Simulation summary

transition-state theory on optB88-vdW//r²SCAN+rVV10 run on a-SiO2 slab with 4.1 surface OH per nm², reaction O-H* + EtI → O-C2H5* + HI (EtI = iodoethane), surface cell area 1.45 nm², p = 10 Pa (remark: r2SCAN+rVV10 missed its lab check on sticking probabilities; one patch of a glass that a learned potential made; the slab has a lower form) finished: log10 of the net rate per site in s⁻¹ at 150 °C, ignoring competing reactions = -12.2, log10 of the net rate per site in s⁻¹ at 250 °C, ignoring competing reactions = -9.7, log10 of the net rate per site in s⁻¹ at 350 °C, ignoring competing reactions = -8.0, log10 of the net rate per site in s⁻¹ at 450 °C, ignoring competing reactions = -6.8